DFT results

[DFT-r2SCAN] VZrCN (P4/nmm): cell volume per atom = 10.8 Å³ per atom